Formula, Space group, Case, Theory, Calculated band gap [eV], measured
monoclinic HfCu2Se2Te(110), C2/m, 7.7 Å film, HSE06, 2.05, -
tetragonal Cu2BaSb2(100), P4/nmm, 4.6 Å film, HISS, 0.00, -
Nb4WMo5, P4/mmm, "(110) surface, 9.0 Å film", HSE06, 0.00, -
InZnHf2, -, "(110)-cut slab, about 8 Å thick, with Mg for the outermost In", PBEsol, 0.00, -
tetragonal Al5LiS4Se4, P-42m, -, SCAN+rVV10, 2.89, -
trigonal TaTl2Cl6, P-3m1, -, vdW-DF-C09, 0.00, -
trigonal Al3Cu3Pt4, P3m1, -, r2SCAN, 0.00, -
monoclinic cadmium sulphide (CdS), Cm, -, HSEsol, 2.05, CdS (P63mc): band gap 2.4 eV (295 K)
tetragonal Sn4AgSe5(110), I4/m, 6.5 Å film, PBEsol, 0.00, -
tetragonal AuRh2Y2, P4/mbm, -, WC, 0.00, -
beta-cristobalite-type germania, I-42d, -, M11-L, 4.29, "GeO2 (amorphous): optical gap 5.6 eV (absorption edge, fused glass)"
hexagonal Sn2V, P6422, -, HSEsol, 0.00, -
monoclinic PtZr2Ge(010), P21/m, 3.9 Å film, HSE06, 0.00, -
tetragonal InCa4Sb, P4/mmm, -, r2SCAN+SOC, 0.00, -
orthorhombic TaYN2(010), Pnma, 4.8 Å film, PBEsol, 0.00, -
rhombohedral In2Au4Sb(11-20), R-3m, 7.2 Å film, HSE12, 0.00, -
Ti4C3O, R-3m, "(11-20) surface, 4.6 Å film", MS0, 0.00, -
orthorhombic ZnPdYb(001), Pnma, 15.6 Å film, PBEsol, 0.00, -
monoclinic AlInSe2, C2/c, -, r2SCAN, 0.62, -
orthorhombic CuZr3P, Cmcm, -, HSE06, 0.00, -
Co4Pd, R-3m, "(11-20) surface, 7.6 Å film", HSEsol, 0.00, -
orthorhombic trinickel phosphide (Ni3P), Cmcm, -, HSE06, 0.00, "Ni3P (I-4): band gap 0 eV (a metal, no gap)"
tetragonal NbTa4(001), I4/m, 6.6 Å film, PBEsol, 0.00, -
tetragonal CaSrGe(100), P4/nmm, 17.1 Å film, TASK, 1.15, -